First-principles data

| crystal | space group | system | theory | remark | calculated smallest direct gap [eV] | observed |
|---|---|---|---|---|---|---|
| BiInSe3 | - | sheet, -1.6% biaxial strain in its plane | PBE+SOC | - | 1.066 | - |
| In3GaN4 | C2/m | +1.6% biaxial strain in the (001) plane | HSE06@PBE | - | 1.681 | - |
| InGa2BN4 | P3m1 | - | HSE06@PBE | - | 2.032 | - |
| orthorhombic Zr₃SiO₈ | Pmmm | - | LAK | - | 2.061 | - |
| orthorhombic LiBiSeTe | Pmn2₁ | +2% uniaxial strain along [001] | GLLB-SC | - | 1.929 | - |
| orthorhombic Hg₂BeTe₃ | Imm2 | - | PBE | doubtful: the gap is so narrow that the bands may be crossed or inverted | 0.109 | - |
| tetragonal La₂ScAlO₆ | P4/mmm | at 4.5 GPa | PBE | - | 2.957 | - |
| RbHgF3 | Pm-3m | +3% biaxial strain in the (001) plane, other dimensions held | WC | - | 2.115 | - |
| tetragonal ordered InP₀.₅As₀.₅ | I-42d | +0.5% uniaxial strain along [001] | HSE06 | - | 0.643 | - |
| rutile SnO2 | P42/mnm | -3% biaxial strain in the (001) plane | PBE | doubtful | 0.901 | unstrained SnO2 (tetragonal, P42/mnm): band gap 3.6 eV |
| tetragonal PbGeO₂ | P4/nmm | - | vdW-DF-cx | - | 1.547 | - |
| hexagonal ScMg₂Se₃F | P-6m2 | - | rSCAN | - | 1.827 | - |